Calculated properties

r²SCAN+rVV10 predicts that chalcopyrite CuBSe2 (I-42d) has a mean atomic volume of 16.7 A^3/atom.